Simulation summary

rutile TiO2 with 2 In for Ti and 1 Mo for Ti in 16 formula units, lowest arrangement found, stress-free, space group P1, the ideal rutile cell's axes a ≤ b / PBEsol on r2SCAN+rVV10 geometries (remark: not checked against measurements; the rutile cell can't hold a distortion that may lower it) / average molybdenum Born charge along a: 7.27 e / average Z*_bb(Mo): 7.15 e / ⟨Z*_cc⟩ of Mo: 8.23 e / average oxygen Born charge along a: -2.87 e / average Z*_bb(O): -2.86 e / ⟨Z*_cc⟩ of O: -3.40 e